Crystal; Symmetry; Case; Functional; Remark; Result
Mg₂Pd₃Sn₂; R3m; -; PBEsol; -; density of states within about 0.4 eV of the Fermi level 0.376 states/eV per atom
ordered Hf₀.₈Zr₀.₂S₀.₂Te₁.₈; -; neutral Vac_Te defect (site 7 of 9) in a sheet, 30-atom simulation cell; PBEsol; -; "height between the outermost atoms 4.097 Å; mean outward shift of the defect site's first shell of neighbours 0.379 Å; largest shift of a host atom 0.424 Å"
ilmenite-type zinc metasilicate; R3̄; Ta_Zn defect, 1 of 8 replaced; PBEsol+SOC; -; "computed widest gap near the Fermi level 3.077 eV; computed gap between filled and empty levels 0.000 eV"
FeZn₂; I4/mmm; (1 1 0)-oriented surface, slab thickness = 9.1 Å; PBEsol; doubtful; spin polarisation near the Fermi level -24.54 %
In₃Li₄ScTe₈; C2/m; -; HISS+SOC; doubtful: it includes the strain energy of another functional's geometry; energy of mixing from LiScTe2 and LiInTe2 in the Pnnm structure 9.078 meV/atom
TaW₄Zr; P6₃mc; -; r2SCAN; -; "transverse speed of sound in a polycrystal 2.409 km/s; elastic Debye temperature 307.5 K"
BaSrRhO3; C2/m; (100) surface, 13.0 Å film; HSE06; -; density of states within about 0.2 eV of the Fermi level 0.284 states/eV per atom
Cu₂GaTi₃; P4/mmm; (1 1 0)-oriented surface, slab thickness = 7.9 Å; vdW-DF3-opt1; doubtful: it includes the strain energy of another functional's geometry; surface energy 1.95 J/m2
RuTaZr; I4mm; (1 1 0)-oriented surface, slab thickness = 11.3 Å; HSE06; doubtful: it includes the strain energy of another functional's geometry; surface energy 2.47 J/m2
CuPSe; Pnma; (0 0 1)-oriented surface, slab thickness = 10.7 Å; rev-vdW-DF2; doubtful: it includes the strain energy of another functional's geometry; surface energy 1.13 J/m2
C₄MoNbTi₂; R3̄m; (112̄0)-oriented surface, slab thickness = 7.7 Å; HSE06; -; density of states within about 0.2 eV of the Fermi level 0.304 states/eV per atom
Sr2RhGa; R3m; -; r2SCAN; -; density of states within about 0.4 eV of the Fermi level 0.712 states/eV per atom
ordered Sn₀.₅Ge₀.₅Se₀.₅Te₀.₅; R3m; (0 1 0)-oriented surface, slab thickness = 10.4 Å; LDA; -; electron affinity 4.39 eV
YbHgSn; P63mc; (11-20) surface, 9.6 Å film; r2SCAN; doubtful: the cells may differ in a second way, such as a distortion that only some of them made, so their differences needn't come from the stated change; density of states within about 0.2 eV of the Fermi level 0.488 states/eV per atom
CuLi₅O₄; C2/m; -; r2SCAN; doubtful; hole mass (harmonic mean over directions) 3.315 m_e
CuIn₄Ir; P4/mmm; neutral Vac_Cu defect, 24-atom simulation cell, with respect to the elemental phases; r2SCAN+rVV10; -; defect formation energy 0.39 eV